Computed values

r2SCAN + T-matrix and Boltzmann transport gives Fe on Ga's site in ZnInGaO4 in R3m (ordered model, neutral, 5 unpaired electrons, 1e20 defects/cm³) (remark: this method missed its lab check; leaves out scattering by the defect's spin or reorientation; the real, disordered material conducts heat much less well) a lattice thermal conductivity along the c axis at 300 K of 17.2 W/m·K.

HSE06 (partly with r2SCAN force constants) + T-matrix and Boltzmann transport gives La on Ga's site in alpha-Ga2O3 in R-3c (neutral, La relaxed off the site, 1e20 defects/cm³, averaged over directions) (remark: the same calculation in r2SCAN missed its lab check; the change in the bonds probably reaches beyond the atoms calculated) a κ_lat at 300 K with the defects modeled as pure mass disorder of 13.8 W/m·K and a κ_lat at 300 K with the defect modeled as a pure force-constant perturbation of 12.9 W/m·K.

r2SCAN + T-matrix and Boltzmann transport predicts that Mn on Zn's site in wurtzite ZnO in P63mc (charge +1, 4 unpaired electrons, no free-carrier scattering, 1e20 defects/cm³, averaged over directions) (remark: this method missed its lab check on dopants that give free carriers; the defect's scattering is probably a little low; leaves out scattering by the defect's spin or reorientation) has a κ_lat at 300 K with the defect modeled as a pure force-constant perturbation of 36.0 W/m·K.

PBEsol (partly with r2SCAN force constants) + T-matrix and Boltzmann transport gives an Al atom occupying a C lattice site in 4H-silicon carbide in P63mc, no. 186 (Al_C(h) in 4H, charge state +3, 2 unpaired e⁻, off-center, interstitial–vacancy-pair-like, phonon scattering by free carriers omitted, orientationally averaged) (remark: the same calculation in r2SCAN missed its lab check on dopants that give free carriers; the defect's scattering is probably a little low; leaves out scattering by the defect's spin or reorientation; rough, as it's largely extrapolated to long waves; from a small supercell, whose images affect the defect strongly) a lattice thermal conductivity at 300 K for a defect concentration of 1 × 10²¹ cm⁻³ of 43.0 W/m·K.

PBEsol (partly with r2SCAN force constants) + T-matrix and Boltzmann transport gives a C atom occupying a Be lattice site in α-beryllia (q = -2, C relaxed off-site to a vacancy–interstitial-like geometry, no electron–phonon scattering, defect density 1e20 cm⁻³, isotropic average) (remark: the same calculation in r2SCAN missed its lab check on dopants that give free carriers; the defect's scattering is probably a little low) a κ_lat at 300 K with the defect modeled as a pure force-constant perturbation of 128 W/m·K.

PBEsol (partly with r2SCAN force constants) + T-matrix and Boltzmann transport predicts that Sr at a substitutional site in c-silicon (q = +1, S = 1/2, Sr relaxed off-site, no electron-phonon scattering, defect density 1e20 cm⁻³) (remark: the same calculation in r2SCAN missed its lab check on dopants that give free carriers; leaves out scattering by the defect's spin or reorientation; rough, as its spin state depends on the k-points; rough, as an atom is too loosely held to be harmonic; rough, as it relaxed to another structure than r2SCAN's; that move may be an artifact of one k-point; sensitive to a small gap between the defect's levels) has a lattice thermal conductivity at 300 K with a boundary scattering length of 20 nm of 9.07 W/m·K, a lattice thermal conductivity at 300 K with a boundary scattering length of 100 nm of 13.9 W/m·K and a lattice thermal conductivity at 300 K with a boundary scattering length of 1000 nm of 18.0 W/m·K.

r2SCAN + T-matrix and Boltzmann transport predicts that a Mo atom occupying an In lattice site in zinc-blende indium(III) arsenide in F-43m, no. 216 (q = +1, S = 2/2, without phonon–carrier scattering, n_def = 1×10²⁰ cm⁻³) (remark: this method missed its lab check on dopants that give free carriers; the defect's scattering is probably a little low; leaves out scattering by the defect's spin or reorientation; the host's gap nearly or wholly closes in this functional) has a lattice thermal conductivity at 300 K with a boundary scattering length of 20 nm of 2.90 W/m·K, a lattice thermal conductivity at 300 K with a boundary scattering length of 100 nm of 6.15 W/m·K and a lattice thermal conductivity at 300 K with a boundary scattering length of 1000 nm of 12.2 W/m·K.

HSE06 (partly with r2SCAN force constants) + T-matrix and Boltzmann transport predicts that a Fe atom occupying a Sn lattice site in rutile stannic oxide in P42/mnm, no. 136 (defect conc. 1E20/cm3, q = -1, 5 unpaired e⁻, directional avg., excl. free-carrier scattering) (remark: the same calculation in r2SCAN missed its lab check on dopants that give free carriers; the defect's scattering is probably a little low; leaves out scattering by the defect's spin or reorientation) has a κ_lat at 300 K with the defect modeled as a pure force-constant perturbation of 42.4 W/m·K.

r2SCAN + T-matrix and Boltzmann transport predicts that a Sb atom occupying a Ga lattice site in wurtzite gallium(III) nitride in P63mc, no. 186 (+1 charge state with 1 unpaired spin, without phonon-carrier scattering, isotropic average) (remark: this method missed its lab check on dopants that give free carriers; the defect's scattering is probably a little low; leaves out scattering by the defect's spin or reorientation) has a 300 K lattice thermal conductivity at a defect density of 1E17 cm-3 of 235 W/m·K, a κ_L at 300 K with 1 × 10¹⁸ defects/cm³ of 215 W/m·K, a lattice heat conductivity for 1 × 10¹⁹ defects per cubic centimeter at 300 K of 159 W/m·K and a lattice thermal conductivity (LTC) with 1 × 10^20 defects/cm^3 at T = 300 K of 66.9 W/m·K.

r2SCAN + T-matrix and Boltzmann transport predicts that a Ru atom occupying an Al lattice site in wurtzite aluminum nitride (orientation-averaged, defect charge -2, spin moment 3 μ_B, neglecting scattering by free electrons and holes) (remark: this method missed its lab check on dopants that give free carriers; the defect's scattering is probably a little low; leaves out scattering by the defect's spin or reorientation) has a 300 K lattice thermal conductivity at a defect density of 1E17 cm-3 of 342 W/m·K, a κ_L at 300 K with 1 × 10¹⁸ defects/cm³ of 326 W/m·K, a lattice heat conductivity for 1 × 10¹⁹ defects per cubic centimeter at 300 K of 250 W/m·K, a lattice thermal conductivity (LTC) with 1 × 10^20 defects/cm^3 at T = 300 K of 107 W/m·K and a lattice thermal conductivity at 300 K for a defect concentration of 1 × 10²¹ cm⁻³ of 31.0 W/m·K.

r2SCAN + T-matrix and Boltzmann transport predicts that a Pb atom occupying an In lattice site in bixbyite indium sesquioxide (In(C2) site, q = +1, without phonon-carrier scattering, n_def = 1e20 cm⁻³) (remark: this method missed its lab check on dopants that give free carriers; the defect's scattering is probably a little low) has a κ_lat at 300 K with the defect modeled as a pure force-constant perturbation of 13.3 W/m·K.

PBEsol (partly with r2SCAN force constants) + T-matrix and Boltzmann transport predicts that a P atom occupying a N lattice site in beta-silicon nitride (N site (Wyckoff 6h), charge state -2, off-centre P, phonon scattering by free carriers excluded, averaged over directions) (remark: the same calculation in r2SCAN missed its lab check on dopants that give free carriers; the defect's scattering is probably a little low; this method makes the pure crystal's conductivity far too high) has a 300 K lattice thermal conductivity at a defect density of 1E17 cm-3 of 162 W/m·K, a κ_L at 300 K with 1 × 10¹⁸ defects/cm³ of 158 W/m·K, a lattice heat conductivity for 1 × 10¹⁹ defects per cubic centimeter at 300 K of 131 W/m·K, a lattice thermal conductivity (LTC) with 1 × 10^20 defects/cm^3 at T = 300 K of 66.8 W/m·K and a lattice thermal conductivity at 300 K for a defect concentration of 1 × 10²¹ cm⁻³ of 26.7 W/m·K.